Ba3CdO9Pu2 (P-3m1) | DFT-r2SCAN | me* 32.00 m_0
AlKO8W2 (P-3m1) | DFT-r2SCAN | average atomic basin volume of potassium from Bader analysis 18.8 Å³ | average atomic basin volume of aluminum from Bader analysis 3.2 Å³ | average atomic basin volume of tungsten from Bader analysis 11.8 Å³ | average atomic basin volume of oxygen from Bader analysis 17.3 Å³